When GaNiFe2 inverse Heusler alloy is calculated with DFT-r2SCAN, the lowest optical phonon at the zone centre (negative if imaginary) is 215.1 cm⁻¹.
We ran DFT-r2SCAN on Zn3Pt2Sr (P6/mmm) (shear strain of +3.38% between the [11-20] and [1-100] directions) and found that its lowest optical phonon at the zone centre (negative if imaginary) is 78.66 cm⁻¹.
When TiVSiC3 (P3m1) (pressure: 1.5 GPa) is calculated with DFT-PBEsol, the lowest optical phonon at the zone centre (negative if imaginary) is 95.43 cm⁻¹.
When β-ZrSi ((010) biaxial strain, ε = +1%) is calculated with MACE-MPA-0 (machine-learned potential), the lowest optical phonon at the zone centre (negative if imaginary) is 123.9 cm⁻¹.
When MgScRbBr6 (P312) is calculated with MACE-MPA-0 (machine-learned potential), the lowest optical phonon at the zone centre (negative if imaginary) is 34.65 cm⁻¹.
When CuAgZr2 (P4/mmm) is calculated with AM05, the lowest optical phonon at the zone centre (negative if imaginary) is 104.7 cm⁻¹.
We ran DFT-PBEsol on GaRhCaSr (R3m) and found that its lowest optical phonon at the zone centre (negative if imaginary) is 80.80 cm⁻¹, its resistivity from phonons at 300 K (in the basal plane) is 25.03 μΩ cm, its resistivity from phonons at 300 K (along c) is 41.88 μΩ cm, its electron-phonon coupling constant λ is 0.379 and its electrons' mean free path at 300 K is 6.569 nm.
When MoHfGe (Pnma) (+1.5% uniaxial deformation along [010], cell otherwise fixed) is calculated with DFT-PBEsol, the lowest optical phonon at the zone centre (negative if imaginary) is 82.65 cm⁻¹.
When SnY (Cmcm) is calculated with DFT-r2SCAN, the lowest optical phonon at the zone centre (negative if imaginary) is 72.30 cm⁻¹.
We ran DFT-r2SCAN on CrTa7 (Cmmm) and found that its lowest optical phonon at the zone centre (negative if imaginary) is 87.00 cm⁻¹.
When Pt10RhIr (C2/m) (+4.5% biaxial strain in (001), no Poisson relaxation) is calculated with DFT-r2SCAN, the lowest optical phonon at the zone centre (negative if imaginary) is 61.18 cm⁻¹.
We ran MACE-MPA-0 (machine-learned potential) on Cu3Ti (I4/mmm) (fixed TiAl3 cell) and found that its lowest optical phonon at the zone centre (negative if imaginary) is 49.66 cm⁻¹.
We ran DFT-PBEsol on MgSr5O6 (C2/m) ((100) biaxial strain, ε = +3%) and found that its lowest optical phonon at the zone centre (negative if imaginary) is -120.8 cm⁻¹, its mean electronic relative permittivity is 3.892 and its long-wavelength refractive index (mean over directions) is 1.973.
We ran DFT-r2SCAN on TlLi2PO4 (I-42m) and found that its lowest optical phonon at the zone centre (negative if imaginary) is 52.91 cm⁻¹, its mean electronic relative permittivity is 3.451, its long-wavelength refractive index (mean over directions) is 1.858 and its birefringence (extraordinary less ordinary index) is -0.019.
We ran r2SCAN+D3(BJ) on AgHS (Aem2) ((100) biaxial strain, ε = -0.75%) (remark: doubtful: it relaxed to a cell whose proportions differ from the given one's by over 8%) and found that its lowest optical phonon at the zone centre (negative if imaginary) is 49.66 cm⁻¹.
When Ta3CdB8 (P6/mmm) is calculated with PET-OMat-S (machine-learned potential), the lowest optical phonon at the zone centre (negative if imaginary) is -73.70 cm⁻¹.
We ran MACE-MPA-0 (machine-learned potential) on LaSnSbSe6 (P312) and found that its lowest optical phonon at the zone centre (negative if imaginary) is 28.27 cm⁻¹.
We ran DFT-PBEsol on Ga3In3P4Sb2 (P3m1) (fixed In3Ga3As4Sb2 cell) and found that its lowest optical phonon at the zone centre (negative if imaginary) is 28.46 cm⁻¹.
When r-BN (R3m) (at 3 GPa) is calculated with rev-vdW-DF2, the lowest optical phonon at the zone centre (negative if imaginary) is 724.3 cm⁻¹.
When BaGeS2 (Pm) is calculated with DFT-PBEsol, the lowest optical phonon at the zone centre (negative if imaginary) is 85.78 cm⁻¹.
When TeOBr2I2 (C2/m) is calculated with r2SCAN+rVV10, the lowest optical phonon at the zone centre (negative if imaginary) is -239.0 cm⁻¹.
When Au2Ca2PSb (P3m1) is calculated with DFT-r2SCAN, the lowest optical phonon at the zone centre (negative if imaginary) is 49.10 cm⁻¹.
We ran DFT-r2SCAN on Zn3Ir6Mo2Cr (Cmmm) and found that its lowest optical phonon at the zone centre (negative if imaginary) is 99.31 cm⁻¹.
When CsClF2 (R-3m) is calculated with DFT-PBEsol, the lowest optical phonon at the zone centre (negative if imaginary) is 48.41 cm⁻¹, the mean electronic relative permittivity is 2.105, the long-wavelength refractive index (mean over directions) is 1.451 and the birefringence (extraordinary less ordinary index) is 0.201.